compound; space group; functional; density [g/cm³]; cohesive energy [eV/atom]; states at Fermi level [per eV per atom]
Y₃Ir₄Ga₄; Immm; r²SCAN; 10.72; 5.56; 0.56